compound  functional  remark  r(Ru···C) of the scissile bond in the transition structure [Å]  magnitude of the TS imaginary frequency with the slab atoms held fixed [cm⁻¹]  Bader charge on the adsorbate in the transition state (net) [e]  E_ZPE(TS) − E_ZPE(IS) [eV]
Ru(CH3C(CH)C(CH2)CH3)(CO)3* → Ru(CO)3* + CH3C(CH)C(CH2)CH3* on the Al/Ru-terminated RuAl(110) surface  rev-vdW-DF2  the barrier may be far too high, as the path may not begin at the reactant's lowest pose  2.62  117  -1.77  -0.14